First-principles data

An O atom (neighbours Zn at 1.90 Å (which has 4 O), Zn at 1.93 Å (4 O), In at 2.08 Å (4 O)) in amorphous InGaZnO4 of low density (4.75 g/cm³) (defect-free, quenched sample 3, 1 eV broadening, energy scale calibrated to ZnO's measured peak) was studied in r2SCAN with half a core hole (remark: such values missed their lab check; a learned potential made the glass), where its onset of the O K-edge absorption (where the cross-section reaches 0.25 Mb) equals 531.10 eV, its centroid of the O K-edge absorption (over 528 to 548 eV) equals 538.53 eV, its peak energy of the O K-edge absorption (1st of 2 peaks) equals 536.5 eV and its peak energy of the O K-edge absorption (2nd of 2 peaks) equals 542.2 eV.